Simulation summary

a free-standing (110) film of 10 cation layers cut from zinc blende (F-43m) AlN (indexed on a 4.4 × 4.4 × 4.4 Å cell, 2×2 cell, with 5 H2O taken up on each face per 54 Å² cell) was studied in r²SCAN+rVV10 (remark: not checked against measurements), where its surface stress f along the 6.17 Å cell axis (f > 0 for tension) equals 1.18 N/m, its in-plane surface stress normal to the 6.17 Å lattice vector (positive = tensile) equals -0.16 N/m and its abs. shear surface stress (along the 6.17 Å cell axis) equals 0.00 N/m.